DFT results

Crystal, Space group, Method, Unit-cell edge length a [Å], b [Å], Lattice parameter c [Å]
TiTa2NbC4, Cmmm, r2SCAN, 6.286, 8.870, 3.140